First-principles data

According to HSE06@PBE, MoWTe4 [P-3m1, #164] has a calculated bandgap of 1.11 eV.
According to vdW-DF2, Co2RhIr [R-3m, #166] (+2.25% [0001]/[1-100] shear strain) has a density of states within about 0.2 eV of the Fermi energy of 1.575 states/eV per atom, an average Fermi velocity of 3.108 10⁵ m/s, a spin polarization P close to the Fermi level of -32.73 %, a largest atomic spin magnetic moment of 1.878 Bohr magnetons, an energy difference ΔE with respect to the unstrained lattice of 1.470 meV/atom and a τ_shear of 1.553 GPa.